{"compound": "BaTi4O6", "space_group": "P4/mmm", "system": "Bi_Ti defect (4-fold site), site fraction 1/12", "method": "N12", "N(E) within ~0.4 eV of E_F [states/eV per atom]": 0.462}
{"compound": "Ti4NbMo3C4", "space_group": "R3m", "system": "neutral Nb_Ti defect (site 2 of 2), 24-atom simulation cell", "method": "HISS", "N(E) within ~0.4 eV of E_F [states/eV per atom]": 0.503}
{"compound": "Mg2RhAl3", "space_group": "P6_3/mmc", "method": "PBEsol", "N(E) within ~0.4 eV of E_F [states/eV per atom]": 0.401}
{"compound": "Ba2Fe3CuGa10", "space_group": "Cm", "method": "MGGAC", "N(E) within ~0.4 eV of E_F [states/eV per atom]": 0.432, "spin polarization near the Fermi level [%]": -32.15, "largest on-site spin moment [μ_B]": 2.354}
{"compound": "FeN2", "space_group": "Pnnm", "method": "r2SCAN", "N(E) within ~0.4 eV of E_F [states/eV per atom]": 0.731}
{"compound": "HfCo4As2", "space_group": "P4_2/mnm", "method": "PBEsol", "N(E) within ~0.4 eV of E_F [states/eV per atom]": 1.062, "spin polarization near the Fermi level [%]": -18.42, "largest on-site spin moment [μ_B]": 0.594}
{"compound": "MoRu5", "space_group": "P-6m2", "system": "Ni_Ru defect (site 4 of 6), 3.33% Ni substitution", "method": "BEEF-vdW", "N(E) within ~0.4 eV of E_F [states/eV per atom]": 0.991}
{"compound": "Hf2Ru6C", "space_group": "Fm-3m", "system": "neutral Ru_Hf defect, 36-atom simulation cell", "method": "HSE06", "N(E) within ~0.4 eV of E_F [states/eV per atom]": 0.521}
{"compound": "BaMg2Si2", "space_group": "I4/mmm", "system": "Al_Mg defect, site fraction 1/10", "method": "HISS", "N(E) within ~0.4 eV of E_F [states/eV per atom]": 0.229}
{"compound": "AgCu2Cl4", "space_group": "P-42m", "method": "r2SCAN", "N(E) within ~0.4 eV of E_F [states/eV per atom]": 0.638, "spin polarization near the Fermi level [%]": -61.26, "largest on-site spin moment [μ_B]": 0.339}
{"compound": "Mn6WFe", "space_group": "Amm2", "method": "PBEsol", "remark": "doubtful", "N(E) within ~0.4 eV of E_F [states/eV per atom]": 1.365, "spin polarization near the Fermi level [%]": 10.52, "largest on-site spin moment [μ_B]": 2.047}
{"compound": "MgY3O", "space_group": "R-3m", "method": "r2SCAN+SOC", "N(E) within ~0.4 eV of E_F [states/eV per atom]": 0.611}
{"compound": "Hf5Ru6Sn", "space_group": "Immm", "system": "neutral Vac_Ru defect (14-fold site), 24-atom simulation cell", "method": "HSE06", "N(E) within ~0.4 eV of E_F [states/eV per atom]": 0.281}
{"compound": "CaMg8Al4", "space_group": "C2/m", "system": "neutral Mg_Al defect, 26-atom simulation cell", "method": "PBEsol", "N(E) within ~0.4 eV of E_F [states/eV per atom]": 0.404}
{"compound": "(001) ZrBi surface", "space_group": "P2_13", "system": "8.6 Å thin film", "method": "HSE06", "N(E) within ~0.4 eV of E_F [states/eV per atom]": 0.437}
{"compound": "ZrTa4C3", "space_group": "P63/mmc", "method": "LDA", "N(E) within ~0.4 eV of E_F [states/eV per atom]": 0.513}
{"compound": "La2Ir3RhGe4", "space_group": "P-4m2", "system": "neutral Rh_Ge defect (site 1 of 3), 30-atom simulation cell", "method": "PBEsol", "N(E) within ~0.4 eV of E_F [states/eV per atom]": 0.572}
{"compound": "K2TiFeO6", "space_group": "P4mm", "method": "r2SCAN", "remark": "doubtful", "N(E) within ~0.4 eV of E_F [states/eV per atom]": 0.131, "spin polarization near the Fermi level [%]": 23.01}
{"compound": "ordered Ta0.6Nb0.4", "space_group": "I4/mmm", "system": "Mo_Ta defect (next to 4 Nb and 4 Ta), site fraction 1/15", "method": "r2SCAN", "N(E) within ~0.4 eV of E_F [states/eV per atom]": 1.271}
{"compound": "Ge5Si2C", "space_group": "Cmm2", "method": "HSE03", "remark": "doubtful", "N(E) within ~0.4 eV of E_F [states/eV per atom]": 0.044}
{"compound": "In4Sb3Se", "space_group": "I-42m", "system": "W_Sb defect (site 2 of 2), site fraction 1/12", "method": "HSE06", "N(E) within ~0.4 eV of E_F [states/eV per atom]": 0.182}
{"compound": "Mg3TiTa3N8", "space_group": "R-3m", "system": "neutral Vac_N defect (6-fold site), 30-atom simulation cell", "method": "HSE06", "N(E) within ~0.4 eV of E_F [states/eV per atom]": 0.160}
{"compound": "α-MoB2", "space_group": "P6/mmm", "system": "neutral C_i defect, 24-atom simulation cell", "method": "PBEsol", "N(E) within ~0.4 eV of E_F [states/eV per atom]": 0.357}
{"compound": "Ti6VSb2", "space_group": "P-62m", "system": "neutral Sb_Ti defect (13-fold site), 27-atom simulation cell", "method": "r2SCAN+D3(BJ)", "N(E) within ~0.4 eV of E_F [states/eV per atom]": 0.927}
{"compound": "La2AuCu4Sn3", "space_group": "C222", "method": "r2SCAN", "N(E) within ~0.4 eV of E_F [states/eV per atom]": 0.418}
{"compound": "Zr4CuC2N", "space_group": "R-3m", "system": "neutral Vac_C defect, 32-atom simulation cell", "method": "r2SCAN+SOC", "remark": "doubtful: the cells may differ in a second way, such as a distortion that only some of them made, so their differences needn't come from the stated change", "N(E) within ~0.4 eV of E_F [states/eV per atom]": 0.468}
{"compound": "Au2In", "space_group": "I4/mmm", "system": "Ni substituting for Au, 1 in 18", "method": "HSE06", "N(E) within ~0.4 eV of E_F [states/eV per atom]": 0.299}
{"compound": "Ti3Mn3SiAs2", "space_group": "P-62m", "system": "P_As defect, site fraction 1/6", "method": "r2SCAN", "remark": "doubtful", "N(E) within ~0.4 eV of E_F [states/eV per atom]": 0.633, "spin polarization near the Fermi level [%]": -19.73, "net spin magnetic moment per cell [μ_B]": 22.72, "largest on-site spin moment [μ_B]": 3.250}
{"compound": "Pd4Au2Ag", "space_group": "P1", "system": "neutral Vac_Au defect (next to 2 Ag, 2 Au and 8 Pd), 28-atom simulation cell", "method": "r2SCAN", "N(E) within ~0.4 eV of E_F [states/eV per atom]": 1.024}
{"compound": "In4AlGaAs4Sb2", "space_group": "C2/m", "method": "r2SCAN", "N(E) within ~0.4 eV of E_F [states/eV per atom]": 0.419, "alloy formation enthalpy from the P-3m1 parent compounds In2AlAs2Sb and In2GaAs2Sb [meV atom⁻¹]": -0.025}
{"compound": "NbCoTe2", "space_group": "Cmce", "method": "HSE06+D3(BJ)", "N(E) within ~0.4 eV of E_F [states/eV per atom]": 0.471}
{"compound": "RuNi3GeSi3", "space_group": "R3", "method": "LDA", "N(E) within ~0.4 eV of E_F [states/eV per atom]": 0.340}